Simulation summary

- high-temperature BaGeO$_3$, oxygen-site fluorine, Wyck. 4a, frac. coords. 0.24 0.1 0.59: r2SCAN with HSE06 band edges transition level above valence band (+1/-1) 3.66 eV, transition level below conduction band (+1/-1) 1.82 eV